WC run on Ga3Co4Hf2 in C2/m, monoclinic (remark: doubtful: it includes the strain energy of another functional's geometry) finished: formation enthalpy = -0.40 eV atom⁻¹
LDA run on SrY2F8 in C2/m (remark: doubtful: it includes the strain energy of another functional's geometry) finished: formation enthalpy = -4.35 eV atom⁻¹
PET-OMat-S (machine-learned potential) run on Pt4RhV5 in P4/mmm, tetragonal finished: formation enthalpy = -0.52 eV atom⁻¹
r²SCAN+SOC run on ZrNaS2 in R-3m, rhombohedral finished: formation enthalpy = -1.77 eV atom⁻¹
LDA run on Ti2YS4I in P4/mmm, tetragonal (remark: doubtful: it includes the strain energy of another functional's geometry) finished: formation enthalpy = -1.50 eV atom⁻¹
MACE-MPA-0 (machine-learned potential) run on Ga6Co5Mn in Immm, orthorhombic finished: formation enthalpy = -0.25 eV atom⁻¹
HSE06 run on Ga2NbZr3C2 in P3m1, trigonal (remark: doubtful: it includes the strain energy of another functional's geometry) finished: formation enthalpy = -0.82 eV atom⁻¹
PET-MAD-S 1.6 (machine-learned potential) run on BiIn5Mg2 in Pbam, orthorhombic finished: formation enthalpy = -0.04 eV atom⁻¹
HSE06+D3(BJ) run on SnTiZr2Te8 in P2/m, monoclinic (remark: doubtful: it includes the strain energy of another functional's geometry) finished: formation enthalpy = -0.70 eV atom⁻¹
PBEsol run on Pt2Ni3Co3Fe6 in Amm2, orthorhombic finished: formation enthalpy = 0.01 eV atom⁻¹
MS-B86bl run on GaAlIn6Ba in P4mm, tetragonal finished: formation enthalpy = -0.15 eV atom⁻¹
PBEsol run on SrLa2 in P-3m1 finished: formation enthalpy = 0.10 eV atom⁻¹